First-principles data

We ran r²SCAN+rVV10 on Pnma PtGe(101) on R-3c Al2O3(01-12) and found that its d_min (film–substrate) is 1.96 Å and its dipole potential step across the interface is 0.669 eV. We ran r²SCAN+rVV10 on a film of YH2(111) on AlN(10-10) and found that its d_min (film–substrate) is 1.66 Å and its dipole potential step across the interface is -0.0389 eV. We ran r²SCAN+rVV10 on Fm-3m YP(100) on F-43m GaP(110) and found that its d_min (film–substrate) is 2.22 Å and its dipole potential step across the interface is -0.574 eV. We ran r²SCAN+rVV10 on a film of MoP2(010) on AlN(10-10) and found that its d_min (film–substrate) is 1.74 Å and its dipole potential step across the interface is 2.04 eV.